Compound  Space group  Method  Zn quadrupolar coupling constant C<sub>Q</sub> (absolute value) [MHz]  max. NQR freq. (Zn) [MHz]
MgAu<sub>2</sub>Zn  P6<sub>3</sub>/mmc, no. 194  r2SCAN meta-GGA  22.3  6.68